Simulation summary

[PBEsol] ZnTe, (10-10) film, about 11 Å thick: EA = 3.50 eV
[PBEsol] palladium copper oxide PdCu₂O₄ in C2/c, neutral antisite Pd on the Cu sublattice (PdCu), 28-atom supercell: mean outward relaxation of the nearest neighbours around the defect = 0.098 Å, largest displacement of a host atom = 0.102 Å
[r2SCAN] CrF3 in R-3c, (10-10) surface, 5.7 Å film: maximum local spin moment = 2.229 μ_B
[MACE-MPA-0+D3(BJ) (machine-learned potential)] Hf2ZrS6 in P-3m1, As substituting for S (site 1 of 3), 1 in 24: ΔE_sub = 2.35 eV
[PET-OMat-S (machine-learned potential)] ZrSiC2 in P63mc: average volume per atom = 13.6 Å^3/atom
[PBEsol] NaLiBa₂Ca₄N₂ in Amm2: theoretical band gap = 0.00 eV
[PBEsol] barium strontium titanium oxide BaSrTi₂O₆ in I4mm, P-for-O substitution (PO) (6-fold site), 1 out of 24: unit-cell parameter a = 5.554 Å, lattice parameter c = 8.299 Å, avg. dopant–NN distance = 2.294 Å, relative change in volume per atom = 4.202 %
[PBE+D3(BJ)] Ag3Sb in Pmm2, Zn substituting for Ag (site 3 of 3), 4.17% Zn: average DOS within approximately ±0.4 eV of the Fermi level = 0.294 states/eV per atom
[HSE03] SiC in P6̄m2, (112̄0)-oriented surface, 10.8 Å thick film: theoretical band gap = 1.10 eV; vs experimental value: bulk SiC (2H, P63mc): band gap = 3.3 eV (298 K, indirect, approximate)
[optB86b-vdW] Cd₃Zn₃S₅Te in P3m1, Cu-for-Zn substitution (CuZn) (site 1 of 3), 1 out of 9 (remark: doubtful: it includes the strain energy of another functional's geometry): ΔE_sub = 1.52 eV
[PBEsol] sodium lanthanum tin oxide NaLaSn₂O₆ in I4̄2m: average volume per atom = 12.9 Å^3/atom
[LDA] zirconium oxide ZrO₂ in Ccce, neutral Kr at an interstitial site (Krᵢ), (110) biaxial strain ε = +2%, 24-atom cell, Zr-rich limit (remark: doubtful: it includes the strain energy of another functional's geometry): energy of formation = 6.94 eV
[PBEsol] sodium lithium niobium oxide NaLiNb₂O₆ in R3, Ta-for-Nb substitution (TaNb) (site 1 of 2), 1 out of 8: theoretical largest energy gap near the Fermi level = 3.176 eV, theoretical E_gap (HOMO-LUMO) = 3.176 eV
[vdW-DF-C09] Ti-Nb-Al compound TiNbAl₆ in P4/mmm, Zn-for-Al substitution (ZnAl) (next to 8 Al and 4 Nb), 1 out of 24 (remark: doubtful: it includes the strain energy of another functional's geometry): ΔE_sub = 0.41 eV
[PBE] Lu-Co-Ga compound LuCoGa₅ in P4/mmm, Sn-for-Ga substitution (SnGa) (3-fold site), 1 out of 20: ΔE_sub = 0.67 eV
[LDA] MgCd₂ZnTe₃S in P1: theoretical band gap = 0.97 eV